DFT results

According to r²SCAN, CaAuSn [Imm2] has a resistivity at 300 K with current parallel to a of 36 uOhm cm, a ρ (I ∥ b) at 300 K of 30 uOhm cm and an electrical resistivity along the c axis at 300 K of 40 uOhm cm.

At the HSE06 + SOC level, holes in Zn$_{2}$PtO$_{4}$ [P4$_{3}$22] shows a peak relaxation-time-normalized power factor at 300 K of 5.6 ×10¹⁰ W/(m K² s), a peak relaxation-time-normalized power factor at 600 K of 8.1 ×10¹⁰ W/(m K² s) and a peak relaxation-time-normalized power factor at 900 K of 8.4 ×10¹⁰ W/(m K² s).